First-principles data

MACE-MPA-0 (machine-learned potential) predicts that orthorhombic Ni2Cr [#62] has a bulk modulus of 177 GPa.